{"compound": "Y4ScSe4 (110)", "space_group": "I4/m, #87", "system": "12.3 Å thick film", "method": "PBEsol", "specific surface energy [J m-2]": 0.87}
{"compound": "Fe3Ge (111)", "space_group": "Pm-3m, #221", "system": "8.3 Å thick film", "method": "PBEsol", "specific surface energy [J m-2]": 1.85}